compound  symmetry  system  functional  remark  ¹⁷O CQ [MHz]  Voronoi spin population of the atom [electrons]
monoclinic HfO2  P21/c  interstitial Ir, charge 0, spin 1/2, about C1 symmetry, nucleus: O with 3 Hf at 2.13 to 2.22 Å and 1 Ir at 2.15 Å, 2.15 Å from the atom with the most spin  r2SCAN on HSE06 geometries  this charge is never the stable one  -3.66  0.133